PBEsol run on Hf3NbCN2 (I4mm), (100) surface, 6.7 Å film finished: E_surf = 1.80 J m-2